Calculated properties

HSE06 on r²SCAN geometries run on heavily vanadium-doped silicon (Fd-3m, 3.12% of sites substituted, 1.5×10²¹ cm⁻³), periodically repeated neutral dopants, lattice constants fixed at the undoped r2SCAN values, no SOC (remark: not checked against measurements; its carriers are neither clearly free nor bound; the valence band edge is ill-defined) finished: band-center energy of the second-lowest V d level in the minority-spin conduction band, referenced to the VBM = 3.42 eV, band bottom of the second-lowest minority spin V d resonance in the conduction band relative to EV = 3.36 eV, top of the second-lowest minority-spin V d level in the conduction band above the valence band edge = 3.48 eV, occupation of the second-lowest minority-spin V d level in the CB = 0.0 %, V projection of the second-lowest V d level in the minority-spin conduction band = 30 %